Computed values

| Compound | Symmetry | Functional | Result |
|---|---|---|---|
| orthorhombic Mg2PtY | Cmcm | DFT (r2SCAN) | reflectance (450 nm) 55 %; reflectance (550 nm) 61 %; reflectance (633 nm) 62 %; reflectance (650 nm) 61 % |
| orthorhombic Au2MnZn3 | Cmmm | DFT (r2SCAN) | bulk modulus 120 GPa |
| MgZrRuSn | F-43m | DFT (r2SCAN) | electrons per atom (filled shells, Sn 5p) 3.3; band centre from the valence band top (filled shells, Sn 5p) -3.34 eV |
| BaZnBiAs | I4/mmm | r2SCAN+rVV10 | mean Bader charge (Ba) 1.28 e; mean Bader charge (Zn) 0.45 e; mean Bader charge (Bi) -0.53 e; mean Bader charge (As) -1.20 e |
| monoclinic Br6KNpTl2 | P21/c | r2SCAN+rVV10 | energy of formation -1.5 eV per atom |
| orthorhombic Ga3MgSr2 | Fmmm | DFT (r2SCAN) | mean Bader basin volume (Sr) 20.9 Å³; mean Bader basin volume (Mg) 12.5 Å³; mean Bader basin volume (Ga) 34.7 Å³ |
| orthorhombic AlPt2 | Pnma | DFT (r2SCAN) | nearest neighbours (Pt–Al) 2.54 Å |
| tetragonal Al2Rh5SnY2 | P4/mbm | DFT (r2SCAN) | nearest neighbours (Rh–Al) 2.43 Å; nearest neighbours (Rh–Sn) 2.79 Å; nearest neighbours (Y–Al) 2.83 Å |